Calculated properties

According to r2SCAN+rVV10, the etch step (*Ge)2(*SiH)SiF + HF(g) + H2O(g) → (*Ge)2SiF2 + *SiH2 + H2O(g) (HF breaking the Si-Si dimer bond, with H2O as the proton's relay; Ge in place of two of the site's Si neighbours) on dimer-reconstructed Si(100)-(2×1) surface with each dimer atom capped by one H (periodic surface cell, 1.18 nm² in area) has a zero-point correction to the activation barrier (from the adsorbed state) of -0.05 eV, a zero-point correction to the transition-state energy (relative to the separated reactants) of 0.12 eV, a zero-point correction to the co-adsorption energy of both molecules before reaction of 0.16 eV and a zero-point correction to the reaction energy (from the separated reactants to the separated products) of 0.03 eV.